First-principles data

InGaZnO₄ (amorphous, low density, 4.75 g/cm³), Ga atom (bonded to 4 O at 1.82 to 1.86 Å), undefected host, quenched structure no. 8 by HSE06 on r2SCAN geometries (remark: such values missed their lab check; a learned potential made the glass) -> quadrupole interaction constant C_Q of the ⁷¹Ga nucleus -9.0 MHz
CO/α-cristobalite SiO₂(101) with 4.9 F nm⁻², coverage 0.61 × 10¹⁴ cm⁻², molecular state by HSE06-D3//r2SCAN+rVV10 (remark: not checked against measurements) -> adsorption energy E_ads (negative = exothermic) -0.17 eV